- Li3PuCl8 (R-3m): r2SCAN+rVV10 V/N 23.2 A^3/atom
- oxygen (O) (P4<sub>2</sub>/mnm, No. 136): r2SCAN+rVV10 V/N 14.9 A^3/atom
- Rh<sub>2</sub>PdSe<sub>4</sub> (Fd-3m, No. 227): r²SCAN V/N 20.1 A^3/atom
- In<sub>5</sub>Li<sub>2</sub> (P4/mbm, No. 127): r²SCAN V/N 22.8 A^3/atom
- PtCoO<sub>4</sub> (P2<sub>1</sub>/c, No. 14): r2SCAN+U V/N 9.8 A^3/atom
- Rb2BiAuCl6 (P1): r2SCAN+rVV10 V/N 31.1 A^3/atom
- Os<sub>3</sub>NiSc<sub>2</sub> (R-3m, No. 166): r²SCAN V/N 15.8 A^3/atom
- Au<sub>2</sub>PbCl<sub>8</sub> (I422, No. 97): r2SCAN+rVV10 V/N 26.4 A^3/atom